Simulation summary

AuB (space group P4/nmm) by PET-OMAD-S (machine-learned potential) -> volume per atom 12 Å^3/atom
PtZnF₆ (space group R3̄), on the lattice of PtHgF6 by DFT-PBEsol (remark: without LO-TO splitting) -> highest optical phonon frequency at Γ 583 cm-1
Hf₂CSb (space group P6₃/mmc) by MACE-MPA-0 (machine-learned potential) -> min. optical phonon freq. at Γ (imag. as negative) 56.58 cm-1
LiAgAl₂S₄ (space group I4̄2m) by LAK (remark: doubtful) -> hole effective mass m_h* harmonically averaged over directions 1.470 m_0
Ca2HgZn3O6 (space group P3m1) by DFT-r2SCAN -> calculated minimum direct band gap 0.439 eV
CdZnSe₂ (space group Cm) by DFT-HSE06 (remark: without LO-TO splitting) -> highest optical phonon frequency at Γ 208 cm-1
Ta₇Mo (space group Cmmm) by optPBE-vdW -> volume per atom 18 Å^3/atom
Si₂CGe (space group P6₃mc) by DFT-HSE06 (remark: without LO-TO splitting) -> highest optical phonon frequency at Γ 747 cm-1